r²SCAN predicts that KLiSnN2 in P-4m2 (biaxial ε∥ = -0.5%, (100) plane) has a hole mass (harmonic mean over directions) of 1.780 m_e, an energy relative to the unstrained cell of 0.466 meV/atom and a mean in-plane stress, positive in tension of -0.663 GPa.
GGA-PBE gives Al3AsSb2 in P-4m2 a hole mass (harmonic mean over directions) of 0.172 m_e, a shear modulus (Hill average) of 31.69 GPa, a Young's modulus (Hill average) of 79.58 GPa, an elastic constant C11 of 102.5 GPa and an elastic constant C12 of 21.29 GPa.
GLLB-SC predicts that NaLiNb2O6 in R3 (biaxial ε∥ = -3.6%, (0001) plane) (remark: doubtful) has a hole mass (harmonic mean over directions) of 3.142 m_e.
RPBE predicts that TiSi2O6 in C2 (biaxial ε∥ = +1.5%, (001) plane) has a hole mass (harmonic mean over directions) of 3.247 m_e, an energy relative to the unstrained cell of 1.392 meV/atom and a mean in-plane stress, positive in tension of 0.993 GPa.
r2SCAN+rVV10 predicts that InGaSe2 in P3m1 (-3% [11-20] uniaxial strain) has a hole mass (harmonic mean over directions) of 0.275 m_e.
GGA-PBE gives SnSi2O6 in C222 (keeping the GeSi2O6 lattice) (remark: doubtful) a hole mass (harmonic mean over directions) of 2.087 m_e.
LDA predicts that ScAlP2 in P3m1 has a hole mass (harmonic mean over directions) of 2.276 m_e, a shear modulus (Hill average) of 16.02 GPa, a Young's modulus (Hill average) of 44.92 GPa, an elastic constant C11 of 106.8 GPa and an elastic constant C12 of 56.78 GPa.
GGA-PBEsol predicts that a sheet of InSe (-1.5% biaxial strain in its plane) has a hole mass (harmonic mean over directions) of 4.764 m_e, an energy relative to the unstrained cell of 3.515 meV/atom and a mean in-plane stress, positive in tension of -1.128 N/m.
GLLB-SC gives Hf3PtS8 in R-3m a hole mass (harmonic mean over directions) of 0.707 m_e.
GGA-PBE predicts that CdHgZn2S4 in P3m1 has a hole mass (harmonic mean over directions) of 0.332 m_e.
GGA-PBEsol gives Al2GaN3 in P3m1 a hole mass (harmonic mean over directions) of 0.712 m_e.
GGA-PBE gives In2BAlN4 in Pm a hole mass (harmonic mean over directions) of 0.394 m_e.
revPBE gives ilmenite-type magnesium metagermanate in R-3 (remark: doubtful) a hole mass (harmonic mean over directions) of 2.190 m_e.
LDA predicts that LuNbP2I2 in Pm (+4.5% biaxial strain in the (100) plane, other dimensions held) (remark: doubtful) has a hole mass (harmonic mean over directions) of 1.982 m_e.
r²SCAN predicts that Sr2HfTiO6 in Amm2 (+1.5% biaxial strain in the (001) plane) (remark: doubtful) has a hole mass (harmonic mean over directions) of 1.360 m_e.
r²SCAN gives InAlGa2O6 in Cm a hole mass (harmonic mean over directions) of 1.524 m_e.